DFT results

cubic lanthanum oxide, interstitial Pd (Pdᵢ), optimal growth conditions for doping, Pd at 0 eV on a chemical-potential scale where the pure element is 0 by r2SCAN with HSE06 band edges (remark: a lower state may be missing; an unsure finite-size correction; not checked against measurements) => energy of formation for net charge +4 with the electron chemical potential at the VBM -3.99 eV
ordered AlSb₀.₇₅As₀.₂₅ [P4̄3m], interstitial Ag (Agᵢ), ordered alloy, under the most favorable growth conditions for the defect, Δμ_Ag = 0 eV relative to the elemental phase by r2SCAN+rVV10 with HSE06 band edges (remark: a lower state may be missing; not checked against measurements) => energy of formation for net charge +1 with the electron chemical potential at the VBM 0.41 eV, ΔH_f (E_F = E_VBM + E_g/2) 1.12 eV
Ge4SeS3 [P-1], Sn on Ge's site, an ordered alloy, on the 2i site with 3 S neighbours at a mean 2.44 Å, in the growth that favours it most, with chemical potentials relative to the elements of -0.47 eV for Sn and 0 eV for Ge by r2SCAN+rVV10 with HSE06 band edges (remark: not checked against measurements) => energy of formation for net charge 0 with the electron chemical potential at the VBM -0.01 eV, ΔH_f (E_F = E_VBM + E_g/2) -0.01 eV
rhombohedral bismuth telluride, interstitial Li (Liᵢ), optimal growth conditions for doping, Li at -1.54 eV on a chemical-potential scale where the pure element is 0 by r2SCAN+rVV10 with HSE06 band edges (remark: a lower state may be missing; not checked against measurements) => energy of formation for net charge +1 with the electron chemical potential at the VBM -0.29 eV, ΔH_f (E_F = E_VBM + E_g/2) 0.14 eV
BN [F-43m, #216], boron-site erbium, with chemical potentials relative to the elements of 0 eV for Er and 0 eV for B by r2SCAN with HSE06 band edges (remark: not converged with the cell's size; the guest's 4f shell is frozen; not checked against measurements) => energy of formation for net charge +2 with the electron chemical potential at the VBM 8.85 eV, energy of formation for net charge 0 with the electron chemical potential at the VBM 9.37 eV, ΔH_f (E_F = E_VBM + E_g/2) 9.37 eV
BiSbTe₃ [P2/m], Au on the Sb site (AuSb), ordered alloy, Δμ_Au = 0 eV and Δμ_Sb = 0 eV relative to the elemental phases by r2SCAN+rVV10 with HSE06 band edges (remark: an unsure finite-size correction; not checked against measurements) => energy of formation for net charge -2 with the electron chemical potential at the VBM 1.09 eV, ΔH_f (E_F = E_VBM + E_g/2) 0.48 eV
tetragonal BaTiO3 [P4mm], Pt on Ba's site, with the pure elements as reservoirs by DFT-HSE06 (remark: the perfect host is probably unstable at 0 K; not converged with the cell's size; an unsure finite-size correction; a hybrid suits this metal reservoir poorly; not checked against measurements) => energy of formation for net charge +6 with the electron chemical potential at the VBM 1.89 eV
monoclinic As2Se3 [P21/c], Ca on As's site, on the 4e site with 3 Se neighbours at a mean 2.42 Å, in the growth that favours it most, with chemical potentials relative to the elements of -4.65 eV for Ca and -0.34 eV for As by r2SCAN+rVV10 with HSE06 band edges (remark: not checked against measurements) => energy of formation for net charge +3 with the electron chemical potential at the VBM 0.63 eV, energy of formation for net charge +1 with the electron chemical potential at the VBM 0.74 eV, energy of formation for net charge -1 with the electron chemical potential at the VBM 2.25 eV, ΔH_f (E_F = E_VBM + E_g/2) 1.26 eV
ordered In₀.₂₅Al₀.₇₅As [P4̄3m], Fe on the Al site (FeAl), ordered alloy, at the chemical-potential limit that minimizes the defect formation energy, μ_Fe = -0.04 eV and μ_Al = -1.07 eV referenced to the elements by r2SCAN with HSE06 band edges (remark: not checked against measurements) => energy of formation for net charge 0 with the electron chemical potential at the VBM 0.93 eV, energy of formation for net charge -1 with the electron chemical potential at the VBM 1.99 eV, energy of formation for net charge -2 with the electron chemical potential at the VBM 4.21 eV, ΔH_f (E_F = E_VBM + E_g/2) 0.92 eV
baddeleyite (zirconia), Re on the Zr site (ReZr), under the most favourable growth conditions for the dopant, Δμ_Re = 0 eV and Δμ_Zr = -6.31 eV relative to the elemental phases by r2SCAN with HSE06 band edges (remark: not checked against measurements) => energy of formation for net charge -2 with the electron chemical potential at the VBM 10.65 eV
ordered Ga₀.₁₂₅Al₀.₈₇₅N [Cm], Gd on the Al site (GdAl), ordered alloy, 2a site coordinated by 4 N at an average distance of 1.90 Å, under the growth conditions most favorable for this defect, Δμ_Gd = -2.37 eV and Δμ_Al = -1.98 eV relative to the elemental phases by r2SCAN with HSE06 band edges (remark: not converged with the cell's size; the guest's 4f shell is frozen; not checked against measurements) => energy of formation for net charge 0 with the electron chemical potential at the VBM 2.29 eV, energy of formation for net charge -1 with the electron chemical potential at the VBM 8.11 eV, ΔH_f (E_F = E_VBM + E_g/2) 2.29 eV
indium antimonide, interstitial Ar (Arᵢ), optimal growth conditions for doping, Ar at 0 eV on a chemical-potential scale where the pure element is 0 by r2SCAN+rVV10 with HSE06 band edges (remark: an unsure finite-size correction; a lower state may be missing; not checked against measurements) => energy of formation for net charge 0 with the electron chemical potential at the VBM 2.06 eV, ΔH_f (E_F = E_VBM + E_g/2) 2.06 eV
ordered Mg₀.₇₅Cd₀.₂₅Te [P4̄3m], Ir on the Cd site (IrCd), ordered alloy, at the chemical-potential limit that minimizes the defect formation energy, μ_Ir = 0 eV and μ_Cd = -0.52 eV referenced to the elements by r2SCAN+rVV10 with HSE06 band edges (remark: an unsure finite-size correction; not checked against measurements) => energy of formation for net charge -3 with the electron chemical potential at the VBM 10.93 eV
InAlP2 [P-4m2], Zn on Al's site, in the growth that favours it most, with chemical potentials relative to the elements of -0.2 eV for Zn and -1.1 eV for Al by r2SCAN with HSE06 band edges (remark: not checked against measurements) => energy of formation for net charge 0 with the electron chemical potential at the VBM 1.00 eV, energy of formation for net charge -1 with the electron chemical potential at the VBM 1.11 eV, ΔH_f (E_F = E_VBM + E_g/2) -0.03 eV
Al2SbAs [P-4m2], interstitial Cu, an ordered alloy, in the growth that favours it most, with chemical potentials relative to the elements of -0.11 eV for Cu by r2SCAN+rVV10 with HSE06 band edges + a hydrogenic model with r2SCAN's band mass (remark: a lower state may be missing; not checked against measurements) => energy of formation for net charge 0 with the electron chemical potential at the VBM 1.93 eV
InAl3P4 [P-43m], interstitial Mg, an ordered alloy, in the growth that favours it most, with chemical potentials relative to the elements of -0.87 eV for Mg by r2SCAN with HSE06 band edges (remark: a lower state may be missing; the guest may have taken a host atom's site; not checked against measurements) => energy of formation for net charge 0 with the electron chemical potential at the VBM 3.80 eV